Calculations on a Zn atom (neighbours O at 1.85, 1.96 and 2.03 Å; H at 1.71 Å; nearest metal Zn at 2.50 Å; 1.71 Å from the defect) at an O vacancy holding two H (charge 0; as two H on metals; the missing O was bonded to 1 In and 3 Zn; nearest metals Zn at 1.9 Å, In at 2.0 Å, Zn at 2.1 Å, Zn at 2.9 Å and Zn at 3.1 Å) in amorphous InGaZnO4 of low density (4.75 g/cm³) with HSE06 ΔSCF on r2SCAN geometries (remark: not checked against measurements; a learned potential made the glass) yield a Zn 2p BE shift vs. mean Zn BE of the defect-free film of -0.54 eV.